## wurtzite gallium(III) nitride [P63mc], point defect Mo_Ga
HSE06 results
nearest-neighbor Mo-N distance (charge state +3): 1.85 angstrom
Mo dopant offset from the lattice site at q = +3: 0.03 angstrom
nearest-neighbor Mo-N distance (charge state +2): 1.90 angstrom
Mo dopant offset from the lattice site at q = +2: 0.06 angstrom
nearest-neighbor Mo-N distance (charge state +1): 1.95 angstrom
Mo dopant offset from the lattice site at q = +1: 0.08 angstrom

## InAl7N8 [Cm], point defect Mo_i, ordered alloy
DD-RSH-CAM results
nearest-neighbor Mo-N distance (charge state +5): 1.76 angstrom
nearest-neighbor Mo-N distance (charge state +4): 1.76 angstrom
nearest-neighbor Mo-N distance (charge state +3): 2.08 angstrom
nearest-neighbor Mo-N distance (charge state +2): 2.10 angstrom
nearest-neighbor Mo-N distance (charge state +1): 2.23 angstrom
nearest-neighbor Mo-N distance (charge state 0): 2.25 angstrom

## h-BN [P63/mmc], interstitial Mo
HSE06 results
nearest-neighbor Mo-N distance (charge state +2): 2.25 angstrom
nearest-neighbor Mo-N distance (charge state +1): 2.26 angstrom
nearest-neighbor Mo-B distance (charge state 0): 2.29 angstrom
nearest-neighbor Mo-B distance (charge state -2): 2.21 angstrom

## wurtzite AlN [P63mc], interstitial Mo
r2SCAN results
nearest-neighbor Mo-N distance (charge state +3): 2.05 angstrom
nearest-neighbor Mo-N distance (charge state +2): 2.07 angstrom
nearest-neighbor Mo-N distance (charge state +1): 2.18 angstrom
nearest-neighbor Mo-N distance (charge state 0): 2.21 angstrom

## GaAl7N8 [Cm], point defect Mo_i, ordered alloy
HSE06 results
nearest-neighbor Mo-N distance (charge state +3): 2.05 angstrom
nearest-neighbor Mo-N distance (charge state +2): 2.06 angstrom
nearest-neighbor Mo-N distance (charge state +1): 2.17 angstrom
nearest-neighbor Mo-N distance (charge state 0): 2.22 angstrom
nearest-neighbor Mo-N distance (charge state -2): 2.24 angstrom

## ScAl7N8 [Cm], point defect Mo_i, ordered alloy
DD-RSH-CAM results
nearest-neighbor Mo-N distance (charge state +5): 1.80 angstrom
nearest-neighbor Mo-N distance (charge state +3): 2.11 angstrom
nearest-neighbor Mo-N distance (charge state +2): 2.14 angstrom
nearest-neighbor Mo-N distance (charge state +1): 2.26 angstrom
nearest-neighbor Mo-N distance (charge state 0): 2.21 angstrom